Sr2V3O18Se5 [Pnma] by revPBE+D3 => calculated band gap 1.24 eV
GaGd4SbS9 [Aea2], on the r2SCAN structure by B3LYP => calculated band gap 3.53 eV [observed: band gap = 2.41 eV (orthorhombic)]